First-principles data

| Compound | Symmetry | Functional | Result |
|---|---|---|---|
| CdRhPdZn | F-43m | RPA@r²SCAN | formation energy from the elements -0.41 eV/atom |
| Al7Pt | Fm-3m | PET-OMat-S (machine-learned potential) | vL (polycrystal) 4.998 km s⁻¹; transverse wave speed cT in a polycrystalline solid 2.546 km s⁻¹; elastic Debye temperature θD 339.6 K |